Computed values

r²SCAN gives SrYMgIn (P4mm) an EFG tensor eigenvalue Vzz for Mg of 0.83 ×10²¹ V/m², a (Vxx − Vyy)/Vzz at the Mg site of 0.00, a magnitude of the Mg quadrupole coupling constant of 4.01 MHz, a highest ν_NQR(Mg) of 1.20 MHz, an EFG tensor eigenvalue Vzz for In of -6.95 ×10²¹ V/m² and a (Vxx − Vyy)/Vzz at the In site of 0.00. r²SCAN predicts that LaIn2 (Imma) has a distance between nearest indium atoms of 2.91 Å and a NN La–In separation of 3.48 Å.